Calculated properties

crystal; space group; method; centre of the most intense infrared absorption band [1/cm]; integrated IR intensity (strongest peak) [km/mol]; combined IR intensity of all vibrational modes [km/mol]; ωLO,max [1/cm]
Sr4BiAsO; I4mm; r²SCAN+rVV10 and r²SCAN; 320; 1336; 3031; 356
MnFeTi2O6; P1; PBEsol+U; 518; 1828; 12335; 739
MnPd3O8; R-3m; r²SCAN and HSE06; 524; 3438; 9844; 662
Dy3BeCrS7; P63; r²SCAN and HSE06; 167; 894; 5634; 555
Pb3Ga3SbSi2O14; P321; DFT (r2SCAN); 882; 2193; 16646; 1006
tetragonal zircon bismuth orthovanadate; I4_1/amd; DFT (r2SCAN); 744; 3710; 8373; 928
perovskite gadolinium chromite; -; r²SCAN+U and HSE06; 393; 715; 4577; 713
La3AgO6; P2/m; DFT (r2SCAN); 258; 1532; 8222; 636